First-principles data

According to r2SCAN, Rh₂Zn₂Ge (P4/mbm) has an unscreened intraband plasma energy of 4.74 eV, a minimum unscreened plasma energy over polarizations of 3.76 eV, a lowest plasmon energy of 14.93 eV, an absorptance averaged over the solar spectrum in the opaque limit of 46 %, a visible light transmittance of a 10 nm film of 31 % and a width of the hyperbolic frequency range of 0.29 eV. According to r2SCAN, Ni₂Cu₃Zn₄ (C2/m) has an unscreened intraband plasma energy of 6.79 eV, a minimum unscreened plasma energy over polarizations of 5.84 eV, a lowest plasmon energy of 11.98 eV, a quasi-static Q_LSPR (−ε1/ε2) at 633 nm of 0.77, an absorptance averaged over the solar spectrum in the opaque limit of 29 % and a visible light transmittance of a 10 nm film of 34 %. According to r2SCAN, ZrFeCoP₂ (I4̄m2) has an unscreened intraband plasma energy of 3.20 eV, a lowest plasmon energy of 21.50 eV, an absorptance averaged over the solar spectrum in the opaque limit of 46 %, a visible light transmittance of a 10 nm film of 29 %, a width of the hyperbolic frequency range of 0.00 eV and an average imaginary part of the interband relative permittivity (800–2500 nm) of 38. According to r2SCAN, Sr₂Au₂Al (Fdd2) has an unscreened intraband plasma energy of 3.33 eV, a minimum unscreened plasma energy over polarizations of 2.19 eV, a lowest plasmon energy of 8.60 eV, a quasi-static Q_LSPR (−ε1/ε2) at 633 nm of 0.75, an absorptance averaged over the solar spectrum in the opaque limit of 33 % and a visible light transmittance of a 10 nm film of 35 %. According to r2SCAN, La6PtGa2 (P-62m) has an unscreened intraband plasma energy of 1.78 eV, a lowest plasmon energy of 11.25 eV, a quasi-static Q_LSPR (−ε1/ε2) at 633 nm of 0.37, an absorptance averaged over the solar spectrum in the opaque limit of 36 %, a visible light transmittance of a 10 nm film of 24 % and a width of the hyperbolic frequency range of 0.00 eV. At the r2SCAN+U level, SrMo₄O₁₂ (Im3̄m) shows an unscreened intraband plasma energy of 4.22 eV, a lowest plasmon energy of 1.72 eV, a spectral width of the transmission window above the plasmon of 0.97 eV, an absorptance averaged over the solar spectrum in the opaque limit of 51 %, a visible light transmittance of a 10 nm film of 94 % and an average imaginary part of the interband relative permittivity (800–2500 nm) of 0.73. According to r2SCAN, NbVPd₂ (P4/mmm) has an unscreened intraband plasma energy of 4.62 eV, a minimum unscreened plasma energy over polarizations of 4.36 eV, a lowest plasmon energy of 8.76 eV, a quasi-static Q_LSPR (−ε1/ε2) at 633 nm of 0.34, an absorptance averaged over the solar spectrum in the opaque limit of 35 % and a visible light transmittance of a 10 nm film of 21 %. At the r2SCAN level, FeCo5 (P4/mmm) shows an unscreened intraband plasma energy of 7.20 eV, a minimum unscreened plasma energy over polarizations of 6.63 eV, a lowest plasmon energy of 12.05 eV, a quasi-static Q_LSPR (−ε1/ε2) at 633 nm of 0.38, an absorptance averaged over the solar spectrum in the opaque limit of 31 % and a visible light transmittance of a 10 nm film of 21 %. According to r2SCAN, Hf₂WAu (P4/mmm) has an unscreened intraband plasma energy of 4.92 eV, a minimum unscreened plasma energy over polarizations of 4.60 eV, a lowest plasmon energy of 14.80 eV, an absorptance averaged over the solar spectrum in the opaque limit of 44 %, a visible light transmittance of a 10 nm film of 26 % and a width of the hyperbolic frequency range of 0.00 eV. According to r2SCAN, Sc₂PdZn (Fm3̄m) has an unscreened intraband plasma energy of 5.09 eV, a lowest plasmon energy of 13.04 eV, a quasi-static Q_LSPR (−ε1/ε2) at 633 nm of 0.48, an absorptance averaged over the solar spectrum in the opaque limit of 41 %, a visible light transmittance of a 10 nm film of 57 % and an average imaginary part of the interband relative permittivity (800–2500 nm) of 16. At the r2SCAN level, Ba₂NiCuN (P4/mmm) shows an unscreened intraband plasma energy of 3.39 eV, a minimum unscreened plasma energy over polarizations of 2.98 eV, a lowest plasmon energy of 6.96 eV, an absorptance averaged over the solar spectrum in the opaque limit of 52 %, a visible light transmittance of a 10 nm film of 44 % and a width of the hyperbolic frequency range of 0.00 eV. At the r2SCAN level, MgIr₂Al (Fm3̄m) shows an unscreened intraband plasma energy of 7.33 eV, a lowest plasmon energy of 19.79 eV, an absorptance averaged over the solar spectrum in the opaque limit of 36 %, a visible light transmittance of a 10 nm film of 33 % and an average imaginary part of the interband relative permittivity (800–2500 nm) of 5.1.